Simulation summary

At the r2SCAN level, an O atom (bonded to 3 In and 1 Ga; to 2 In and 1 Ga without the defect; 2.66 Å from the defect) at an O vacancy holding two H (charge +2; as one H on metal and a hydroxyl; the missing O was bonded to 2 In and 1 Ga; nearest metals Ga at 1.8 Å, In at 2.3 Å, In at 2.4 Å, Ga at 3.2 Å and In at 3.4 Å) in amorphous InGaZnO4 of low density (5.24 g/cm³) (remark: such values missed their lab check; a learned potential made the glass; the sign means little, as η is near 1) shows a quadrupole coupling C_Q of ¹⁷O of 2.73 MHz and a field-gradient asymmetry η of 0.95.